Computed values

Calculations on TiAlSb (space group P4/nmm) with GGA-PBEsol yield a bulk modulus K of 97 GPa.